Crystal & Symmetry & Theory & Remark & Result \\
\hline
(111)-oriented PtHg surface & P4/mmm, No. 123 & r2SCAN meta-GGA & - & surface energy per unit area 0.90 J/m^2 \\
CaZn$_{2}$MnN$_{16}$H$_{32}$Cl$_{8}$ & P2/m, No. 10 & HSE06 hybrid DFT & - & computed bandgap energy 4.80 eV \\
GeSi15C16 & Pm & r2SCAN+rVV10 & - & bulk modulus K 227 GPa \\
Co$_{8}$WO$_{4}$(SO$_{4}$)$_{7}$ & Cmm2, No. 35 & r2SCAN+U & - & bulk modulus K 77 GPa \\
SrCdSn & P$\bar{6}$2m, No. 189 & r2SCAN meta-GGA & - & volume 29.2 Å^3/atom \\
Rb2SrXeO6 & Fm-3m & r2SCAN meta-GGA & - & G-modulus 45 GPa; tensile modulus 113 GPa \\
Rb$_{2}$AgPbBiTe$_{4}$ & P3m1, No. 156 & r2SCAN+rVV10 & - & ΔE$_{f}$ -0.67 eV per atom \\
Ni25RhPt5AuGe30BAs & Pm & r2SCAN meta-GGA & - & magnetic moment 0.00 μB/atom \\
Be$_{2}$GeSi$_{5}$As$_{4}$ & Cm, No. 8 & HSE06 with spin-orbit coupling & - & offset of the lowest direct bandgap above the fundamental bandgap (HSE06 hybrid functional with spin–orbit interaction) 0.08 eV; HSE06 band gap reduction due to spin-orbit coupling 0.07 eV \\
W3Ni4Pt2 & Immm & r2SCAN meta-GGA & with spin-orbit coupling & formation energy with respect to competing phases 35 meV/atom \\
Cs4Li3AlAs2Te2 & Pccm & HSE06 hybrid DFT & - & computed bandgap energy 2.31 eV \\
LuBi$_{2}$Cu$_{3}$O$_{3}$Se$_{3}$ & Pmmn, No. 59 & r2SCAN meta-GGA & - & computed bandgap energy 1.16 eV \\
Mn$_{3}$As & Cmcm, No. 63 & r2SCAN meta-GGA & - & volume 15.3 Å^3/atom \\
Bi$_{6}$NbO$_{8}$Cl$_{7}$ & P2$_{1}$/m, No. 11 & r2SCAN+D4 & - & computed bandgap energy 1.93 eV \\
Tl$_{2}$W$_{2}$O$_{7}$ & P2$_{1}$/c, No. 14 & r2SCAN+U+rVV10 & - & G-modulus 31 GPa; tensile modulus 81 GPa \\
WO3 & P31m & HSE06 hybrid DFT & - & magnetic moment 0.00 μB/atom \\